DFT results

| compound | symmetry | system | method | remark | result | experiment |
|---|---|---|---|---|---|---|
| Tb3Ga8 | C2/m, #12 | - | r²SCAN | 4f moments left out | magnetization M 0.00 μ_B/atom | - |
| Sc4SeS5 | C2/m | - | AMSET without the carriers' screening of phonons (r²SCAN's bands fitted to HSE06's, with spin-orbit coupling) | - | polar optical phonon (POP) fraction of intrinsic electron scattering at 600 K 89 %; AMSET n-type PF_best/PF_worst at 600 K and the optimal doping for the best axis 1000; maximum n-type power factor along the best axis at 600 K (AMSET) 8.1 μW/(cm K²); σ (AMSET, n_e = 10¹⁹ cm⁻³, T = 600 K) 25 S/cm; μ_e (n = 10¹⁹ cm⁻³, 600 K, AMSET) 15 cm² V⁻¹ s⁻¹ | - |
| Cd2Zn | Fm-3m, #225 | (110) surface | r²SCAN | - | γ_surf 0.70 J m⁻² | - |
| V4O5(PO4)2 | P1, #1 | - | Boltzmann equation in r²SCAN+U | - | relative contribution of phonon coherences to the lattice thermal conductivity at room temperature (BTE, r2SCAN+U) 4.81 %; mean phonon Γ/ω at room temperature (r2SCAN+U BTE) 1.13 % | - |
| BaSr3Ti4O12 | P4/mmm, #123 | - | r²SCAN | - | theoretical density 5.36 g cm⁻³; ΔE vs. competing phases 4 meV atom⁻¹; E_coh 6.45 eV/atom | - |
| AgHgO2 | P21/c | - | r²SCAN+rVV10 | - | theoretical density 9.62 g cm⁻³; ΔE vs. competing phases 19 meV atom⁻¹; E_coh 2.70 eV/atom; N(E_F) 0.22 per eV per atom | - |
| LiScO2 | I41/amd | - | PBEsol, with the gap widened to HSE06's | - | high-frequency dielectric constant with the band gap corrected to the HSE06 value 3.7; total (electronic + ionic) dielectric constant with the gap shifted to that of HSE06 24.6 | - |
| SrCaSn | Pnma, #62 | - | HSE06 | - | theoretical minimum direct band gap 0.67 eV; theoretical E_g^SOC 0.63 eV; theoretical density 3.87 g cm⁻³; ΔE vs. competing phases -35 meV atom⁻¹ | - |
| BaCuO2(O2) | P-1, #2 | - | HSE06 | - | highest Γ-point phonon frequency without LO–TO splitting (HSE06) 1272 1/cm; HSE06 integrated intensity of the strongest infrared band 607 km/mol per formula unit; summed intensity of all IR-active modes per unit volume with the HSE06 hybrid functional 19.91 km/mol per Å³; strongest IR line intensity normalized to the sum of all IR intensities, calculated with HSE06 33 %; HSE06 frequency of the most intense IR mode 671 1/cm | - |
| MnFeGa | P63/mmc, #194 | - | r²SCAN | - | formation energy -0.10 eV/atom | - |
| LiLu4Ge4 | Pnma, #62 | (121) surface | r²SCAN | - | γ_surf 1.22 J m⁻² | - |
| K2TlGdI6 | R3, #146 | - | r²SCAN+rVV10 | the magnetic order is undecided | maximum local moment m_max 7.00 μ_B; net magnetization 0.18 T; min(E_non-FM) − E_FM 0.0 meV per magnetic atom | - |
| FeGeSi30 | P1, #1 | - | r²SCAN | - | atomic volume 20.0 Å^3/atom | - |
| NiRhAs | P4/nmm, #129 | - | r²SCAN | - | ρ_ph(300 K) along the best-conducting direction (r2SCAN, SOC-corrected where applicable) 12.48 micro-ohm cm | - |
| silver aluminium telluride | I-42d, #122 | temperature: 300, mass of: Ag, mass: 6.9 | Boltzmann equation in r²SCAN+rVV10, with Ag's mass set to 6.9 | - | off-diagonal share of the phonon thermal conductivity at room temperature from r2SCAN Boltzmann transport with one atomic species assigned a different mass 2.84 %; relative weight of four-phonon processes in the scattering of heat-conducting phonons at room temperature after changing the mass of one atomic species (r2SCAN Boltzmann transport) 21.3 %; mean free path above which phonons carry half of the heat at room temperature (Boltzmann transport equation, r²SCAN, altered mass for one element) 53.6 nm; r2SCAN phonon thermal conductivity in the a direction at room temperature from Boltzmann transport theory with one element's mass artificially altered 3.81 W/m-K; r2SCAN lattice thermal conductivity κ_lat in the b direction at room temperature from the Boltzmann transport equation with one element's mass altered 3.81 W/m-K; lattice thermal conductivity along the c axis at room temperature (BTE, r2SCAN, one element's mass modified) 3.36 W/m-K | - |
| LiSr3Tl | Pmmn, #59 | - | r²SCAN+rVV10 | the magnetic order is undecided | maximum local moment m_max 0.03 μ_B; net magnetization 0.03 T; abs((N_↑ − N_↓)/(N_↑ + N_↓)) at E_F 14 % | - |
| Ga2GeTe | I-42d, #122 | - | DD-r²SCANH with spin-orbit coupling | - | theoretical band gap 0.94 eV | - |
| Y2AlS | Cmcm, #63 | - | PBEsol | - | logarithmic average phonon frequency ω_log 11.3 meV; London penetration depth λ_L in the clean limit 75 nm; ξ_0 (clean limit) 1775 nm; λ × mean-squared phonon energy 144 meV² | - |
| HfO2 | P42/nmc | - | DD-RSH-CAM with spin-orbit coupling | - | offset of the lowest direct gap above the band gap calculated with DD-RSH-CAM 0.07 eV | - |
| Ba2InO3F | P4/nmm, #129 | - | strained cells' levels (r²SCAN, without spin-orbit coupling) | - | deformation potential constant for holes 2.0 eV | - |
| LiGe2Te3 | Pnma, #62 | - | HSE06 | - | theoretical band gap 0.00 eV | - |
| Fe5Co4 | I4/mmm, #139 | - | r²SCAN, with independent particles | - | k (film, λ = 248 nm) 2.52; film RI at 248 nm 1.02 | - |
| CaNiBN | P4/nmm, #129 | - | r²SCAN | - | theoretical density 4.40 g cm⁻³; ΔE vs. competing phases -59 meV atom⁻¹; E_coh 5.41 eV/atom; N(E_F) 0.12 per eV per atom | density = 4.309 g/cm³ (tetragonal, from X-ray cell) |
| NaMgSb | P4/nmm, #129 | - | G0W0@r²SCAN | - | theoretical minimum direct gap minus fundamental gap from G0W0, excluding exciton binding 0.10 eV | - |